m-Hf$_{0.5}$Zr$_{0.5}$O$_{2}$ (111) slab in vacuum (P21/c, 5 cation layers), 1 HF adsorbed on each side of the slab per 49 Å² cell, alternating Hf and Zr cation planes by r2SCAN+rVV10 (remark: not checked against measurements) → mean cation–O bond length for 4-coordinate O at the surface 2.20 angstrom, average Bader charge of 4-fold coordinated surface O -1.34 e, average metal–OH bond length of surface μ_2-OH 2.14 angstrom, mean net Bader charge of OH bridging 2 cations at the surface -0.66 e
a free-standing (010) film of 6 cation layers cut from polar orthorhombic (Pca21) ZrO2, polar axis c, with 2 H2O taken up on each face per 27 Å² cell by r2SCAN+rVV10 (remark: not checked against measurements) → mean cation–O bond length for 4-coordinate O at the surface 2.18 angstrom, average Bader charge of 4-fold coordinated surface O -1.35 e, average bond length of surface OH bonded to 1 metal atom 2.00 angstrom, average Bader charge on surface OH species coordinated to 1 metal atom -0.66 e, average metal–OH bond length of surface μ_2-OH 2.17 angstrom, mean net Bader charge of OH bridging 2 cations at the surface -0.69 e
free-standing HfO$_{2}$ slab (parent phase: polar orthorhombic Pca21, orientation: (001), cation layers: 6), c is the polar axis, NH on O sites at 1 per 26 Å² on each surface, faces assigned from the as-cleaved polarization by r2SCAN+rVV10 (remark: not checked against measurements; the film left that phase as it relaxed, and what it became depends on the search) → average bond length of 4-fold coordinated O at the negative polar surface 2.22 angstrom, mean net atomic charge from Bader analysis for oxygen bonded to 4 cations on the face at the negative end of the polarisation -1.36 e